## Zr2TiVC4 (R3m)
rev-vdW-DF2 results
N(E) within ~0.4 eV of EF: 0.291 states/eV per atom

## Ca5MgZn2 (Fmmm)
DFT (PBEsol) results
N(E) within ~0.4 eV of EF: 0.976 states/eV per atom

## Pt3NiCuAl7 (Amm2), neutral Ni-on-Pt antisite (next to 7 Al and 1 Ni), 24-atom cell
mBEEF results
N(E) within ~0.4 eV of EF: 0.375 states/eV per atom

## TiNb2WC2 (Pm), silicon substitutional on carbon (next to 5 Nb and 1 Ti), 1 in 8
HSE06 hybrid DFT results
N(E) within ~0.4 eV of EF: 0.344 states/eV per atom

## TaSn2Pt2Se10 (P-3m1), neutral antisite tantalum on the tin sublattice, 45-atom cell
rVV10 results
N(E) within ~0.4 eV of EF: 0.306 states/eV per atom

## Ru6Al5P (Immm), neutral Al vacancy (site 1 of 3), 24-atom cell
HSE06 hybrid DFT results
N(E) within ~0.4 eV of EF: 0.550 states/eV per atom

## ordered BaPt3Sn0.5Ge0.5 (C2/m), neutral missing barium atom, 30-atom cell
optB88-vdW results
N(E) within ~0.4 eV of EF: 0.331 states/eV per atom

## CePdSb2 (P4/nmm)
r2SCAN meta-GGA results
N(E) within ~0.4 eV of EF: 1.595 states/eV per atom

## PuTa2Rh9 (P-3m1)
DFT (PBEsol) results
N(E) within ~0.4 eV of EF: 1.189 states/eV per atom
spin polarisation in the vicinity of the Fermi level: 44.60 %
maximum local spin moment: 3.944 μ_B

## TiAuIn2 (P4/mmm)
DFT (PBEsol) results
N(E) within ~0.4 eV of EF: 0.545 states/eV per atom

## Ti2AlC MAX phase, lead substitutional on aluminum, 12.5% Pb
HSE06 hybrid DFT results
N(E) within ~0.4 eV of EF: 0.248 states/eV per atom

## PdAl5 (I4/mcm), tin substitutional on aluminum (9-fold site), 1 in 40
r2SCAN+SOC results
N(E) within ~0.4 eV of EF: 0.241 states/eV per atom